cubic Y2O3 (Ia-3), Hf on Y's site next to a vacancy of O, charge +1, on the Y site with 6 O at 2.25 to 2.33 Å, atom: Y with 5 O at 2.22 to 2.32 Å, 2.3 Å from the defect by HSE06 ΔSCF on r2SCAN geometries (remark: such values missed their lab check, which had only other elements) -> Y 3d core-level shift relative to the same site in the perfect crystal -0.03 eV, Y 3d binding energy minus its site-averaged value in the defect-free lattice -0.06 eV